First-principles data

formula & symmetry & functional & remark & lowest zone-center optical phonon frequency (negative if imaginary) [cm^-1] \\
\hline
rhombohedral ZnPbSTe & R3m, #160 & DFT (LDA) & doubtful: it relaxed to a cell whose proportions differ from the given one's by over 8% & 70.33 \\